{"formula": "amorphous Si3N4 with 4.3 NH2 and 4.3 NH per nm²", "case": "reaction [C5H7O2]* + Hf(OtBu)4 → OtBu* + [C5H7O2]Hf(OtBu)3 (Hf(OtBu)4 = tetrakis(tert-butoxo)hafnium) at a full inhibitor layer of acetylacetone (enol) (bound by Hacac + NH2* → C5H7O2* + NH3; 3.4 per nm²), 1.16 nm² cell, gas at 10 Pa", "xc": "transition-state theory on HSE06-D3(BJ)//r2SCAN+rVV10", "remark": "not checked against measurements; from a constrained structure, not a true saddle; its edge-sharing tetrahedra may be unusually reactive; one patch of a glass that a learned potential made; the slab has a lower form; with estimated vibrations", "base-10 logarithm of the reactive sticking coefficient, 250 °C": -74.3}
{"formula": "clean W(110) surface", "case": "reaction MoOF4 → MoF4* + O*, 10 Pa gas pressure, 1.13 nm² cell", "xc": "transition-state theory on rev-vdW-DF2//r2SCAN+rVV10", "remark": "this method missed its lab check on sticking probabilities; a higher saddle may lie on the way", "base-10 logarithm of the reactive sticking coefficient, 250 °C": 0.0}
{"formula": "amorphous Al2O3 surface bearing 7.2 OH groups per nm²", "case": "reaction [C3H4F3S]* + MoCl5 → Cl* + [C3H4F3S]MoCl4 at a full inhibitor layer of CF3C2H4SH (bound by CF3C2H4SH + OH* → C3H4SF3* + H2O; 2.7 per nm²), 10 Pa gas pressure, 1.11 nm² cell", "xc": "transition-state theory on optB88-vdW//r2SCAN+rVV10", "remark": "not checked against measurements; no saddle was found; one patch of a glass that a learned potential made; the products lie above the transition state; the slab has a lower form; with estimated vibrations", "base-10 logarithm of the reactive sticking coefficient, 400 °C": 0.0}
{"formula": "pristine (100) surface of TiN", "case": "reaction [C4H10O3Si]H* + Ru(EtCp)2 → [C4H10O3Si]Ru(EtCp)* + EtCpH (Ru(EtCp)2 = bis(ethylcyclopentadienyl)ruthenium) at a full inhibitor layer of butyltrihydroxysilane (bound by Si(nBu)(OH)3 → SiC4H11O3* + ½ H2; 5.6 per nm²), 10 Pa gas pressure, 1.78 nm² cell", "xc": "transition-state theory on rev-vdW-DF2//r2SCAN+rVV10", "remark": "not checked against measurements; from a constrained structure, not a true saddle; with estimated vibrations", "base-10 logarithm of the reactive sticking coefficient, 250 °C": -86.0}
{"formula": "bare Mo(110)", "case": "reaction MeSH → CH3S* + H* (MeSH = methanethiol), 1.12 nm² cell, gas at 10 Pa", "xc": "transition-state theory on r2SCAN+rVV10", "remark": "this method missed its lab check on sticking probabilities; an upper limit; no saddle was found", "base-10 logarithm of the reactive sticking coefficient, 250 °C": 0.0}
{"formula": "amorphous SiO2 with 4.1 OH per square nanometre, following O-H* + MoO2Br2 → O-MoO2Br* + HBr", "case": "reaction MoO2Br* + H2 → MoHO2* + HBr, 10 Pa gas pressure, 1.45 nm² cell", "xc": "transition-state theory on r2SCAN+rVV10", "remark": "not checked against measurements; no saddle was found; one patch of a glass that a learned potential made; the reference surface relaxed to a lower form; the slab has a lower form", "base-10 logarithm of the reactive sticking coefficient, 250 °C": -13.8}